DFT results

transition-state theory on ωB97M-V//r2SCAN+rVV10 gives the reaction O-H* + Si2Cl6 → O-Si(SiCl3)Cl2* + HCl at a full inhibitor layer of (dimethylamino)trimethylsilane (bound by SiMe3(NMe2) + H* → SiC3H9* + C2H7N; 0.7 per nm²) on methylated a-SiO$_{2}$ representing SiOCH, with surface densities of 2.8 nm⁻² for Si-CH$_{3}$ and 1.4 nm⁻² for OH (at a gas pressure of 10 Pa, in a 1.45 nm² simulation cell) (remark: not checked against measurements; one patch of a glass that a learned potential made; the slab may have a lower form; with estimated vibrations) an Arrhenius activation energy of the reaction from the adsorbed state at 400 °C of 1.33 eV, a log10 k$_{fwd}$ (k$_{fwd}$ in s⁻¹, adsorbed reactant) at 400 °C of 1.6, a log10(k_−1/s⁻¹) for the reverse step at 400 °C of 1.8, a k$_{B}$ T² d ln k$_{des}$/dT for the gaseous product at 400 °C of 0.21 eV, a common logarithm of k$_{des}$ in s⁻¹ for the volatile product at 400 °C of 12.9 and a log10 of the probability of reaction per gas-surface collision at 400 °C of -12.0.